crystal & symmetry & theory & remark & density of states within about 0.4 eV of the Fermi energy [states/eV per atom] \\
\hline
hexagonal Pd$_{5}$Al$_{3}$ & #193 & MS2 & doubtful: the average over energy may be far from the value at the Fermi level itself, and can even change the other way & 0.331 \\